AlC2 in P6/mmm, on the lattice of AlB2
functional: HSE06
theoretical band gap: 0.00 eV

SnGeTe<sub>3</sub> in #148
functional: LDA
remark: doubtful: it includes the strain energy of another functional's geometry
E<sub>f</sub>: 0.01 eV atom⁻¹

Ti2AlC MAX phase in P63/mmc
functional: r2SCAN
electron-phonon resistivity at 300 K: 11.1 μΩ-cm
measured: resistivity = 22.6 μΩ cm (298 K, electrical conductivity)

Zr<sub>8</sub>LiPdAg<sub>2</sub> in #139, strained +3% in shear between [100] and [001]
functional: r2SCAN
remark: without LO-TO splitting
maximum zone-center phonon frequency (no LO-TO splitting): 414 cm⁻¹

Ba3BeN2O in P4/mmm
functional: PBEsol
hole effective mass (harmonic mean over directions): 0.821 mₑ
Voigt–Reuss–Hill shear modulus: 19.60 GPa
Hill Young's modulus E<sub>H</sub>: 53.75 GPa
stiffness matrix element C11: 111.0 GPa
stiffness matrix element C12: 40.70 GPa

Cd<sub>5</sub>HgZn<sub>2</sub>S<sub>8</sub> in #156
functional: HSE06
theoretical band gap: 1.73 eV

cubic Mn<sub>2</sub>FeGa, under biaxial strain of -2% in the (001) plane
functional: HSE06
remark: doubtful
E(ε) − E(0): 2.331 meV atom⁻¹
average in-plane stress (tensile positive): -0.520 GPa

Sc<sub>4</sub>SiGeS<sub>2</sub> in #119
functional: HSE06
remark: without LO-TO splitting
maximum zone-center phonon frequency (no LO-TO splitting): 341 cm⁻¹